compound	system	theory	Voronoi atomic spin population ρ [electrons]
diamond cubic silicon	O at an interstitial site adjacent to a N substitutional, charge 0, spin 1/2, about C1 symmetry, nucleus: Si with 4 Si at 2.35 to 2.36 Å, 3.74 Å from the atom with the most spin	PBEsol on HSE06 geometries	0.036